Calculated properties

Compound & Space group & Case & Functional & Remark & Work function Φ [eV] \\
\hline
monoclinic MnFeSi$_2$ (100) surface & P2$_1$, monoclinic & t$_{film}$ = 4.4 Å & r2SCAN & doubtful & 4.30 \\
rhombohedral YO (11$\bar{2}$0) surface & R$\bar{3}$m, rhombohedral & t$_{film}$ = 10.7 Å & HSE06 & - & 2.61 \\
orthorhombic V$_2$MoSi (110) surface & Ama2, orthorhombic & t$_{film}$ = 7.7 Å & HSE06 & - & 4.14 \\
orthorhombic Zr$_2$VN$_3$ (010) surface & Immm, orthorhombic & t$_{film}$ = 8.9 Å & r2SCAN & doubtful & 2.38 \\
hexagonal CrIr$_5$ (10$\bar{1}$0) surface & P$\bar{6}$2m, hexagonal & t$_{film}$ = 4.1 Å & PBEsol+SOC & - & 5.25 \\
Sc2Fe3Si & P63/mmc & (10-10) surface, 8.5 Å film & r2SCAN & doubtful & 3.61 \\
Zr$_4$NbPd$_3$ & - & slab model of the (110) surface, thickness t ≈ 7 Å & HISS+SOC & - & 4.03 \\
monoclinic PdAuAg$_4$ (100) surface & C2/m, monoclinic & t$_{film}$ = 4.3 Å & HSE06 & doubtful & 4.16 \\
tetragonal Mo$_3$Cr (110) surface & P4/mmm, tetragonal & t$_{film}$ = 6.5 Å & vdW-DF3-opt2 & - & 4.93 \\
orthorhombic Sc$_5$AsSe$_4$ (100) surface & Immm, orthorhombic & t$_{film}$ = 3.8 Å & r2SCAN & doubtful: the cell's symmetry or starting geometry may have kept it from a lower structure & 3.22 \\
Pt5Cu4 & I4/mmm & (100) surface, 12.1 Å film & LDA & - & 5.22 \\
tetragonal Cu$_8$Sn (001) surface & I4/mmm, tetragonal & t$_{film}$ = 3.7 Å & HSE06 & doubtful & 4.33 \\
HfZrAg2 & - & (110) film, about 7 Å thick, with Nb for the outermost Zr & PBEsol & - & 4.23 \\
tetragonal Ir$_3$Zn (100) surface & I4/mmm, tetragonal & t$_{film}$ = 9.6 Å & PBEsol & - & 5.39 \\
tetragonal RhPdZnGa (110) surface & P4mm, tetragonal & t$_{film}$ = 12.9 Å & HSE12 & - & 4.78 \\
hexagonal Sc$_3$Pd$_2$In$_3$ (10$\bar{1}$0) surface & P$\bar{6}$2m, hexagonal & t$_{film}$ = 12.8 Å & r2SCAN+rVV10+SOC & - & 3.71 \\
cubic Ta$_3$Al$_2$C (001) surface & P4$_1$32, cubic & t$_{film}$ = 8.8 Å & LDA & - & 3.97 \\
InSnSb & R3m & (11-20) surface, 4.2 Å film & LDA & - & 4.72 \\
BaOsFeO6 & P312 & (11-20) surface, 7.6 Å film & vdW-DF-C09 & - & 4.95 \\
cubic WMnFeAl (110) surface & F$\bar{4}$3m, cubic & t$_{film}$ = 4.1 Å & SOGGA & - & 4.82 \\
hexagonal Ru$_4$Pt (10$\bar{1}$0) surface & P6$_3$/mmc, hexagonal & t$_{film}$ = 4.7 Å & r2SCAN & - & 5.09 \\
cubic HfFeRhAl (110) surface & F$\bar{4}$3m, cubic & t$_{film}$ = 4.3 Å & PBEsol+SOC & - & 4.23 \\
tetragonal Ag$_5$Al$_4$ (110) surface & I4/mmm, tetragonal & t$_{film}$ = 12.3 Å & PBEsol & - & 4.50 \\
Sc$_3$RuAg$_2$ & - & slab model of the (110) surface, slab thickness of about 9 Å, indexed in the ordered cell, Ag atoms nearest the surface replaced with Cd & HSE06 & - & 3.96 \\